Computed values

## β-Si₃N₄(0001) bearing 6.0 NH₂ groups and 6.0 NH groups per nm², reaction N-H* + N-SiH2(NHtBu)* → (N)2SiH2* + tBuNH2 (later ligand exchange; following N-H* + SiH2(NHtBu)2 → N-SiH2(NHtBu)* + tBuNH2; the grafted Si is bonded to one NH of the surface), 1.50 nm² cell
HSE06-D3(BJ)//r2SCAN+rVV10 results
remark: r2SCAN+rVV10 missed its lab check on barriers
ΔE‡: 1.97 eV
reverse reaction barrier relative to the adsorbed product state: 1.68 eV

## displacement of one H₂O from aqueous [Ga(H₂O)₆]³⁺ by C₄H₄O₄²⁻ to form [Ga(C₄H₄O₄)(H₂O)₅]⁺, ligand, in any protonation state: succinate
LC-ωPBE-D3(BJ)/SMD//B3LYP-D4 with no outer waters results
remark: the same calculation in ωB97M-V/SMD missed its lab check; the method's mean absolute error on like measurements is 8.8 log units
log₁₀ K_bind (25 °C): 22.0

## amorphous SiO2 of ordinary density, built by bond switching, one CO molecule, at one cell's bottleneck, in a ring of 7 Si and 7 O atoms, centred 2.18 Å from the nearest atom of the undisturbed glass, closest contact C to O 2.46 Å
rev-vdW-DF2 on r2SCAN+rVV10 geometries results
remark: not checked against measurements; the glass is a bond-switching model
Ea for permeation (highest transition state on the easiest route through the glass vs. the free gas): 1.01 eV
diffusion barrier (highest point on the lowest-barrier path through the glass, relative to the lowest-energy site): 1.32 eV

## clean copper (111) surface, inhibitor layer of 1-hexene (bound by BuCHCH2 → C6H11* + ½ H2), 1.48 nm² cell
r2SCAN+rVV10 results
remark: this method missed its lab check on layers' densities and losses; the full layer is unfavourable at 200 °C and 100 Pa
incremental reaction energy per molecule from 2 to 2.7 molecules per nm²: 0.04 eV
incremental reaction energy per molecule from 2.7 to 3.4 molecules per nm²: 0.44 eV

## gas-phase reaction SiCl2I2 → SiCl2 + I2
ωB97M(2)//PBE0-D3(BJ) results
remark: not checked against measurements
ΔrH(298 K): 283.0 kJ/mol

## an isolated pair of neutral Be and Zn atoms, lowest electronic state found, spin-unrestricted
scalar-relativistic r2SCAN results
number of excess majority-spin electrons at a distance of 0.1 Å: 2
number of excess majority-spin electrons at a distance of 0.125 Å: 2
number of excess majority-spin electrons at a distance of 0.15 Å: 2
number of excess majority-spin electrons at a distance of 0.2 Å: 2
number of excess majority-spin electrons at a distance of 0.25 Å: 2
number of excess majority-spin electrons at a distance of 0.3 Å: 2

## Ni(CO)₄(ads) on NiAl(110) with Al/Ni termination
detailed balance with unit sticking on optB88-vdW//rev-vdW-DF2 results
remark: the same calculation in rev-vdW-DF2 missed its lab check on binding energies
lg(k_des/s⁻¹) at T = 200 °C: 11.4
lg(k_des/s⁻¹) at T = 300 °C: 12.3
lg(k_des/s⁻¹) at T = 400 °C: 13.0

## (2×2)-O_fcc/Ir(111) at θ_O = 0.25, O atom (bonded to 3 Ir of the surface) of adsorbed atomic O, coverage 0.98 per nm²
r2SCAN on r2SCAN+rVV10 geometries results
ground-state Bader charge of O: -0.74 e
q_Bader(O) with the core hole (hole charge included): -0.60 e
ΔN_Bader of the adsorbate (core-hole state minus ground state, overestimates charge transfer): 0.86

## C2H6 adsorbed on hydroxylated anatase TiO2(001), with 4.7 terminal OH per nm², coverage 0.78 per nm², intact
HSE06-D3//r2SCAN+rVV10 results
remark: not checked against measurements; the real surface's reconstruction is left out
adsorption energy, negative when adsorption is favourable: -0.31 eV

## 1L-WS₂ on 1L-MoS₂ (R-type, AbA BcB), sites lettered from the bottom, anions in capitals, strained to a common lattice, in an applied vertical field D/ε0, positive upward, atoms held fixed
rev-vdW-DF2 results
remark: not checked against measurements
computed band-gap energy at 2 V/nm: 1.052 eV

## transition state of the gas-phase protolysis TiCpCl3 + HCOOH → Ti(HCOO)CpCl2 + HCl, singlet path
ωB97X-D3(BJ) results
d(Ti–Cl) of the breaking bond: 2.94 Å
MBO of the breaking Ti–Cl bond: 0.33
d(H–O) of the breaking bond: 1.44 Å
MBO of the breaking H–O bond: 0.23
forming Ti–O bond length: 1.93 Å
MBO(Ti···O) for the bond being formed: 0.62

## isolated neutral Cl–Se diatomic system, lowest electronic state found, relative to the separate atoms
scalar-relativistic r2SCAN results
remark: not checked against measurements
interaction energy at a separation of 0.2 Å: 10754.4 eV
interaction energy at a separation of 0.25 Å: 6597.1 eV
interaction energy at a separation of 0.3 Å: 4274.1 eV
interaction energy at a separation of 0.35 Å: 2920.3 eV
interaction energy at a separation of 0.4 Å: 2091.1 eV
interaction energy at a separation of 0.45 Å: 1544.8 eV

## interstitial C inside the layer in free-standing monolayer 2H-MoS2
HSE06 results
remark: the same atoms are lower as another defect; such sites, shapes and spins missed their lab check
total spin moment, charge state 0: 0.0 μB
nearest-neighbour C–Mo distance in charge state 0: 2.01 Å
net Bader charge of C in the 0 charge state: -0.61 e
total spin moment, charge state -1: 1 μB
nearest-neighbour C–S distance in charge state -1: 1.71 Å
net Bader charge of C in the -1 charge state: -0.73 e

## zinc-blende SiGe, interstitial vanadium atom, an ordered alloy, net spin 4 μB at charge +1 and 3 μB at charge 0, in a metastable form at charge 0
r2SCAN results
remark: a lower electronic state was found
mass-weighted atomic displacement between the relaxed +1 and 0 charge states: 1.14 amu^½ Å
ΔR_max between charge states +1 and 0: 0.06 Å

## amorphous Ta₂O₅ film surface with an areal OH density of 4.7/nm², reaction C5H13O3Si* + H2O → C5H14O3Si + OH* at a full inhibitor layer of trimethoxy(propyl)silane (bound by Si(nPr)(OMe)3 + H* → SiC5H13O2* + CH4O; 1.6 per nm²), 1.27 nm² cell, gas at 10 Pa
transition-state theory on HSE06-D3(BJ)//r2SCAN+rVV10 results
remark: r2SCAN+rVV10 missed its lab check on layers' densities and losses; one patch of a glass that a learned potential made; the slab has a lower form
Arrhenius activation energy of the reaction from the adsorbed state at 250 °C: 1.12 eV
log10(k/s⁻¹) from the adsorbed state at 250 °C: 1.0
log10(k_−1/s⁻¹) for the reverse step at 250 °C: 5.1
kB T² d ln k_des/dT for the gaseous product at 250 °C: 1.62 eV
log10 k in s⁻¹ for the product desorption step at 250 °C: 4.4
log10 of the reactive sticking coefficient at 250 °C: -11.4

## fcc Al, vanadium substitutional
RPBE results
remark: the same calculation in PBEsol missed its lab check
relaxation volume: -5.8 Å³
rate of change of formation energy with (111) in-plane biaxial tensile strain: 30 meV/%
strain coefficient of the formation energy for uniaxial stress along [100], tension positive: 8 meV/%

## β-MoSi2 (space group P6222), interstitial Li, in the growth that favours it most, with chemical potentials relative to the elements of -0.2 eV for Li
r2SCAN with HSE06 band edges + a hydrogenic model with r2SCAN's band mass results
remark: an unsure finite-size correction; a lower state may be missing; not checked against measurements
formation energy (charge 0, Fermi level at VBM): 4.76 eV

## reaction Ta((CH3)3CN)(N(CH3)2)3* → Ta(CH3C(CH2)(CH3)N)(N(CH3)2)3* + H* on Al-terminated Al3Ta(110)
harmonic transition-state theory on RPBE//rev-vdW-DF2 results
remark: the reactant is unbound in this method, so this means little
log10(k1/s⁻¹), forward step, T = 200 °C: -1.3
log10(k1/s⁻¹), forward step, T = 300 °C: 1.2
log10(k1/s⁻¹), forward step, T = 400 °C: 2.9

## orthorhombic TiSi₂ (space group Fddd), Moᵢ migration, axes a < b < c
r2SCAN results
Bader charge on Mo in the most stable configuration: 0.10 e
Mo magnetic moment in the lowest-energy configuration: 0.0 μB
defect relaxation volume in the ground state: 21.2 Å³
shortest Mo–Si interatomic distance in the most stable configuration: 2.50 Å
shortest Mo–Ti interatomic distance in the most stable configuration: 2.52 Å

## AlH2(EtCp) adsorbed on Al/Ir-terminated IrAl(110)
rev-vdW-DF2 results
remark: a bond is so stretched that an adsorbate may be little more than its pieces; a pose with a barely broken bond is lower; some starts fell apart, so it may be short-lived
r(Al–H) within the adsorbate: 1.59 Å

## amorphous In-Ga-Zn-O (In:Ga:Zn = 4:1:1), In atom (neighbours O at 2.15, 2.16, 2.18, 2.26, 2.28 and 2.31 Å; nearest metal In at 3.14 Å; 2.4 Å from the defect) at an O vacancy holding one H (charge 0; as H on metal; the missing O was bonded to 1 In and 2 Ga; nearest metals In at 1.9 Å, Zn at 2.0 Å, In at 2.4 Å, In at 2.5 Å and Ga at 3.4 Å)
LAK on r2SCAN geometries results
remark: a learned potential made the glass; the structure isn't a minimum in HSE06; this form is never the stable one in HSE06
s-channel spin population in the atom's projector augmented-wave sphere: -0.002 electrons
p-orbital spin population in the atom's PAW sphere: -0.002 electrons
nd↑ − nd↓ in the atom's PAW sphere: 0.001 electrons

## gaseous Sn(NEtMe)4, name: tetrakis(ethylmethylamido)tin
PBE0-D3(BJ)//ωB97X-D3(BJ) results
remark: not checked against measurements
vertical IE: 6.98 eV
first adiabatic ionization energy: 6.71 eV
AEA: 0.39 eV
vertical detachment energy of the anion: 1.68 eV

## Σ11 (77-1)/(-5-57)[1-10] asymmetric tilt grain boundary in diamond-cubic Si
r2SCAN results
remark: not checked against measurements
W_sep (perfect crystal, cleaved on the boundary planes): 3.26 J/m2

## gaseous MoCl3(OMe)⁺, doublet, cation of: trichloro(methoxo)molybdenum
ωB97X-D3(BJ) results
ZPVE: 1.262 eV

## wurtzite AlN (space group P63mc), In on Al's site
HSE06 results
only thermodynamically stable charge state: 0.00 e

## amorphous In-Ga mixed oxide with a molar In-to-Ga ratio of 2:1, O atom (bonded to 2 In and 1 Ga; 3.02 Å from the defect) at interstitial H (charge -1; as H on metal; nearest metals In at 1.9 Å, In at 1.9 Å, In at 2.8 Å, In at 3.0 Å and In at 3.3 Å)
r2SCAN results
remark: such values missed their lab check; a learned potential made the glass; usually not the lowest form at this charge; includes a lasting rearrangement of the glass
C_Q(¹⁷O): 4.08 MHz
quadrupole asymmetry parameter η: 0.66

## gas-phase reaction Pt(Me-amd)2 + H2O → Pt(OH)(Me-amd) + HMe-amd, Me-amd: N,N'-dimethylacetamidinato
PBE0-D3(BJ) results
remark: not checked against measurements
ΔH_rxn at 298 K: 151.4 kJ/mol
reaction entropy at a temperature of 298 K and a pressure of 1 bar: 44 J/(mol K)

## bare cubic TaN(100), distorted, reaction HfI4 → HfI3* + I*, 1.54 nm² cell
optB88-vdW//r2SCAN+rVV10 results
remark: r2SCAN+rVV10 missed its lab check on barriers; its electronic state is in doubt; the ideal slab's distortion is peculiar to this cell
activation barrier from the adsorbed state: 0.67 eV

## atomic N on the Si-terminated tetragonal WSi2(112) surface, 1.2 N atoms/nm², most stable site
rev-vdW-DF2 results
lowest of the three vibrational frequencies of N (host atoms fixed): 391 1/cm
N vib. freq. (fixed host, 2nd highest of 3 modes): 505 1/cm
frequency ν of the stiffest of the three localized N modes with the host held fixed: 745 1/cm

## a-InGaZnO₄ obtained at a quenching rate of 270 K ps⁻¹, O atom (neighbours Zn at 1.84 Å (which has 3 O), In at 2.09 Å (6 O), In at 2.11 Å (6 O); 3.0 Å from the defect) at an O vacancy (charge 0; the missing O was bonded to 1 In, 1 Ga and 2 Zn; nearest metals Ga at 1.7 Å, In at 1.8 Å, Zn at 2.5 Å, Zn at 2.6 Å and Ga at 3.4 Å), 1 eV broadening, energy scale calibrated to ZnO's measured peak
LAK with a full core hole on r2SCAN geometries results
remark: such values missed their lab check; a learned potential made the glass
X-ray absorption onset E_onset at the O K edge (0.25 Mb criterion): 531.37 eV
intensity-weighted mean energy of the O K-edge absorption (528–548 eV): 538.35 eV
1st peak energy in O K-XANES (of 2 peaks): 533.3 eV
hν at the 2nd of 2 O K-edge absorption maxima: 540.7 eV

## amorphous In-Ga-Zn-O (In:Ga:Zn = 2:1:1), Ga atom (bonded to 5 O at 1.85 to 1.99 Å), defect-free, quenched sample 6
LAK on r2SCAN geometries results
remark: such values missed their lab check; a learned potential made the glass
C_Q(⁷¹Ga): 8.0 MHz

## Sc⁺ + S + 2e⁻ channel of gas-phase ScS electron ionization
B2GP-PLYP-D3(BJ)//ωB97X-D3(BJ) results
remark: not checked against measurements
thermochemical threshold at 0 K: 11.31 eV